Computed values

crystal; space group; method; ΔHf [eV atom⁻¹]; experiment
rock-salt InAs; Fm-3m; GGA-PBEsol; -0.07; InAs (F-43m): formation enthalpy -58.6 kJ/mol (298 K)
La4Lu2IrTe2; Amm2; GGA-PBEsol; -0.77; -
Bi₂OS₂; C2/m; SevenNet-0 (machine-learned potential); -0.63; -
NaAg2PS4; I-42m; GGA-PBEsol; -0.45; -